DFT results

Calculations on V on C's site at the coherent twin boundary on (111) in C in Fd-3m (charge +1) with r²SCAN (remark: the charge may not stay on the guest) yield a Bader charge of V (on the site nearest the fault plane) of 1.54 e, a distance from V to its nearest atom (on the site nearest the fault plane) of 1.779 Å, a Bader charge of V (far from the fault) of 1.50 e and a distance from V to its nearest atom (far from the fault) of 1.756 Å.